{"formula": "Bi₄ClO₈Ta", "sg": "P4/mmm", "xc": "r2SCAN", "mh* (ab plane) [m0]": 1.2}
{"formula": "Br₅KPb₂", "sg": "I4/mcm", "xc": "r2SCAN+rVV10", "mh* (ab plane) [m0]": 2.1, "hole mass parallel to the c-axis [m0]": 2.5}
{"formula": "KPb2P5O15", "sg": "Pc", "xc": "r2SCAN", "mh* (12° from a*) [m0]": 2.1, "valence-band hole effective mass at an angle of 12° to c [m0]": 3.4, "hole eff. mass (b direction) [m0]": 34}
{"formula": "BaCe₃K₂O₈", "sg": "R3m", "xc": "r2SCAN", "mh* (ab plane) [m0]": 3.6, "hole mass parallel to the c-axis [m0]": 18}
{"formula": "AgScTe₂", "sg": "P4̄2₁m", "xc": "r2SCAN+rVV10", "mh* (ab plane) [m0]": 0.41, "hole mass parallel to the c-axis [m0]": 0.33}
{"formula": "Ta2Ir2SnSi", "sg": "Pm", "xc": "r2SCAN", "hole eff. mass (b direction) [m0]": 0.72, "mh* (8° from a*) [m0]": 0.85, "valence-band hole effective mass at an angle of 8° to c [m0]": 1.1}
{"formula": "C₂CrO₆Rb", "sg": "R3̄", "xc": "r2SCAN+U", "mh* (ab plane) [m0]": 4.5, "hole mass parallel to the c-axis [m0]": 34}
{"formula": "C₂₁H₁₄N₄", "sg": "P1̄", "xc": "r2SCAN+rVV10", "hole mass 8° off the a-axis [m0]": 3.9, "hole effective mass at 15° from the normal to the ac plane [m0]": 10}
{"formula": "spinel CdMn₂O₄", "xc": "r2SCAN+U", "mh* (ab plane) [m0]": 4.4, "hole mass parallel to the c-axis [m0]": 1.1}
{"formula": "CuO₇Rb₄Si₂", "sg": "P1̄", "xc": "r2SCAN", "hole effective mass along the a axis [m0]": 30}
{"formula": "Zr2ON2", "sg": "P1", "xc": "r2SCAN", "effective hole mass 18° away from the [11̄1̄] direction [m0]": 1.1, "hole effective mass at 19° from the c* axis [m0]": 1.4, "effective hole mass 2° away from the [110] direction [m0]": 6.2}
{"formula": "Rb2CuNiCl6", "sg": "I4/mmm", "xc": "r2SCAN+U", "mh* (ab plane) [m0]": 0.64}
{"formula": "F₈In₂NpSr", "sg": "Pmmm", "xc": "r2SCAN", "hole effective mass along the a axis [m0]": 1.2, "hole eff. mass (b direction) [m0]": 1.4, "hole mass parallel to the c-axis [m0]": 1.6}
{"formula": "CoCsMo₂O₈", "sg": "C2/m", "xc": "r2SCAN+U", "hole eff. mass (b direction) [m0]": 1.6, "valence-band hole effective mass at an angle of 21° to c [m0]": 28, "effective hole mass 20° away from the [101] direction [m0]": 36}
{"formula": "HNbSSe", "sg": "R3m", "xc": "r2SCAN+rVV10", "mh* (ab plane) [m0]": 0.73, "hole mass parallel to the c-axis [m0]": 1.4}
{"formula": "Al₆MgO₁₀", "sg": "Cm", "xc": "r2SCAN", "hole effective mass along the a axis [m0]": 1.5, "hole eff. mass (b direction) [m0]": 8.6}
{"formula": "K₃S₈Tm₃U", "sg": "R3̄m", "xc": "r2SCAN+rVV10", "mh* (ab plane) [m0]": 16}
{"formula": "K₃PmTb₂Te₆", "sg": "C2/m", "xc": "r2SCAN+rVV10", "hole eff. mass (b direction) [m0]": 0.38, "hole effective mass along the a axis [m0]": 0.38, "out-of-plane hole effective mass (⊥ ab) [m0]": 2.1}
{"formula": "InO₃Sc", "sg": "Pnma", "xc": "r2SCAN", "hole effective mass along the a axis [m0]": 0.94, "hole mass parallel to the c-axis [m0]": 3.0, "hole eff. mass (b direction) [m0]": 3.8}
{"formula": "Rb3Hg2MnCl9", "sg": "P-3m1", "xc": "r2SCAN+U+rVV10", "mh* (ab plane) [m0]": 0.56, "hole mass parallel to the c-axis [m0]": 0.58}
{"formula": "Na₂(H₂SeO₃)(SeO₄)·H₂O", "sg": "Cmc2₁", "xc": "r2SCAN", "hole mass parallel to the c-axis [m0]": 2.9, "hole eff. mass (b direction) [m0]": 4.2, "hole effective mass along the a axis [m0]": 5.7}
{"formula": "Na₆Zn(SO₄)₄·2H₂O", "sg": "P1̄", "xc": "r2SCAN", "mh* (19° from a*) [m0]": 7.2, "valence-band hole effective mass at an angle of 10° to c [m0]": 11, "effective hole mass 27° away from the [11̄0] direction [m0]": 18}
{"formula": "alpha-C2SH (Ca₂H₂O₅Si)", "xc": "r2SCAN", "hole eff. mass (b direction) [m0]": 3.7, "hole effective mass along the a axis [m0]": 8.5, "hole mass parallel to the c-axis [m0]": 21}
{"formula": "I₄Nb₄OTe₉", "sg": "C2/c", "xc": "r2SCAN+rVV10", "hole mass 18° off the a-axis [m0]": 0.54, "hole effective mass at 18° from the c* axis [m0]": 1.6, "hole eff. mass (b direction) [m0]": 4.0}
{"formula": "Hf₂Li₂MnSe₆", "sg": "C2/m", "xc": "r2SCAN", "hole eff. mass (b direction) [m0]": 1.5, "mh* (11° from a*) [m0]": 1.9, "valence-band hole effective mass at an angle of 11° to c [m0]": 7.1}
{"formula": "ClF₂GeTl", "sg": "P2₁/m", "xc": "r2SCAN+rVV10", "hole mass 14° off the a-axis [m0]": 0.66, "hole effective mass at 14° from the c* axis [m0]": 1.2, "hole eff. mass (b direction) [m0]": 3.3}
{"formula": "CsF₅Mo", "sg": "C2/c", "xc": "r2SCAN+U", "valence-band hole effective mass at an angle of 2° to c [m0]": 35}
{"formula": "AgAlCdF₆", "sg": "P3̄1c", "xc": "r2SCAN", "mh* (ab plane) [m0]": 8.4, "hole mass parallel to the c-axis [m0]": 6.4}
{"formula": "HfNiO₆Pt", "sg": "P4₂nm", "xc": "r2SCAN+U", "mh* (ab plane) [m0]": 4.4, "hole mass parallel to the c-axis [m0]": 1.2}
{"formula": "Na₂Np₂Se₆U", "sg": "C2/m", "xc": "r2SCAN+rVV10", "hole mass 2° off the a-axis [m0]": 0.54, "hole eff. mass (b direction) [m0]": 0.96, "hole effective mass at 2° from the c* axis [m0]": 19}
{"formula": "O₆SbTiY", "sg": "P3̄1c", "xc": "r2SCAN", "mh* (ab plane) [m0]": 6.7, "hole mass parallel to the c-axis [m0]": 2.9}
{"formula": "Ca₂Cl₆Pb", "sg": "P3̄1m", "xc": "r2SCAN+rVV10", "mh* (ab plane) [m0]": 0.84, "hole mass parallel to the c-axis [m0]": 0.90}